Computed values

Q: What does DFT (r2SCAN) give for Ta impurity at the Sigma 11 (332) symmetric tilt boundary about [1-10] in fcc Cu (solute on the Cu site 3.3 Å away from the interface plane, boundary area of 1.20 nm² per solute atom) (remark: this method missed its lab check)?
A: The segregation energy from a substitutional site in bulk Cu (negative if bound) is -0.16 eV.

Task: estimate the DFT (r2SCAN) result for In at the coincidence interface of Cu(111) with Ta-terminated WC-type TaN(0001) (most stable interstitial site that displaces no host atom, one solute atom per 0.66 nm², matched at 4:3 surface cells, rotated by 30°, TaN strained by -0.6% and -0.6%) (remark: not checked against measurements; an idealized interface, with no sites tried inside the TaN).
Answer: segregation energy from a substitutional site in bulk Cu (negative if bound) 1.22 eV